Q: What does DFT-LDA give for Pt4O4SeS3 (P3m1) (remark: doubtful: it includes the strain energy of another functional's geometry)?
A: The energy relative to the composition-weighted average of PtOSe and PtOS in their P3m1 forms is 0.078 meV per atom.